LuCs3Cl6 (R-3c)
functional: hybrid DFT (HSE06)
calculated band gap Eg: 6.44 eV

BaSeS (P2_13)
functional: DFT (r2SCAN)
net magnetic moment μ: 0.00 Bohr magnetons per atom

MnRu2O6 (P42/mnm)
functional: r2SCAN+U
heat of formation: -1.46 eV per atom

VCrBO4 (Pnma)
functional: DFT (r2SCAN)
largest local moment: 2.41 μB
magnetisation μ0M: 0.00 T
energy of the lowest non-ferromagnetic order relative to the ferromagnetic state: -99 meV per magnetic atom